Simulation summary

Calculations on gaseous BH2(NEtMe) with PBE0-D3(BJ) yield a d(B-H), centre to ligand of 1.197 Å, a d(B-N), centre to ligand of 1.384 Å, an IAO charge on the central B of -0.04 e and a central-atom B charge from Bader charge analysis of 1.97 e. With r2SCAN on r2SCAN+rVV10 geometries, we obtain for a C atom (in a molecule with no bond to the surface; bonded to 2 O and C) of intact adsorbed EtCOOH on SiO₂ (amorphous, 4.1 surface OH per nm²) (coverage 0.69 × 10¹⁴ cm⁻²) (remark: one small patch, and a learned potential made the glass; the surface is metastable, as it has a lower form) a C Bader charge (ground state) of 1.59 e, a Bader charge of C with the core hole (hole charge included) of 0.49 e and an adsorbate's uptake of Bader electrons in response to core ionisation (overstates the charge transfer) of 0.09. Calculations on substitutional Se on the Te site (Se(Te)) in rhombohedral GeTe with hybrid DFT (HSE06) (remark: this method missed its lab check) yield an only stable charge state q of 0.00 e. With PBE0-D3(BJ), we obtain for the gas-phase reaction SiMe(NMe2)3 → SiHMe(NMe2)2 + MeN=CH2 (remark: not checked against measurements) a 298 K reaction enthalpy of 170.2 kJ mol⁻¹ and a ΔS of reaction at T = 298 K and p = 1 bar of 184 J/(mol K). Calculations on Li substituting for Ru at the (111) coherent twin boundary in Ru in Fm-3m, #225 with PBEsol on r2SCAN geometries (remark: not checked against measurements; the reference site may not be converged) yield an E_seg at the site nearest the fault plane, negative for binding of -0.008 eV and an E_seg at the most stable site near the fault, negative for binding of -0.127 eV. Calculations on a Cl atom (in Cl4W; bonded to W, and to Ni of the surface; one of 2 alike) of reacted WCl6 (split into Cl4W (on Ni and Si) and 2 × Cl (on Si)) on pristine (010) facet of Pnma NiSi (smallest lattice constant b) (coverage 0.89 × 10¹⁴ cm⁻²) with PBEsol ΔSCF on r2SCAN+rVV10 geometries (remark: not checked against measurements; the thin slab distorts; the surface is metastable, as it has a lower form; other products may be lower) yield a Cl 2p3/2 binding energy shift relative to Cl bonded to W in gas-phase WCl₆ (work function of the adsorbate-free surface added) of -2.42 eV. With transition-state theory on r2SCAN+rVV10, we obtain for the reaction N-H* + MoF6 → N-MoF5* + HF at a full inhibitor layer of acetic acid (bound by AcOH + NH2* → C2H3O2* + NH3; 4.3 per nm²), less one molecule per cell, on amorphous Si₃N₄ surface with 4.3 NH₂ nm⁻² and 4.3 NH nm⁻² (1.16 nm² supercell, gas pressure 10 Pa) (remark: not checked against measurements; its edge-sharing tetrahedra may be unusually reactive; one patch of a glass that a learned potential made; the slab has a lower form; with estimated vibrations) an Arrhenius activation energy for reaction from the adsorbed state (400 °C) of 1.23 eV, a log10 of the first-order pre-exponential factor for reaction of the adsorbed species in s⁻¹ at 400 °C of 13.2, a log10 of the rate constant from the adsorbed state in s⁻¹ at 400 °C of 4.0, a log10 of the backward rate constant (s⁻¹) at 400 °C of 2.9, a −k_B d ln k_des/d(1/T) of the gaseous product at 400 °C of 0.48 eV and a log10 of the pre-exponential factor for product desorption in s⁻¹ at 400 °C of 15.5. With DLPNO-CCSD(T)/CBS//B3LYP-D4 plus ωB97M-V/SMD solvation with no outer waters and a literature proton hydration energy, we obtain for the reaction of [Hf(OH)₄(H₂O)₂] with H₂NSO₃⁻ and H⁺ in water to give [Hf(H₂NSO₃)(OH)₃(H₂O)₂] and H₂O (ligand, in any protonation state: sulfamate) (remark: not checked against measurements, and ωB97M-V/SMD's mean absolute error on binding constants is 8.1 log units) a log K at 25 °C of 6.6.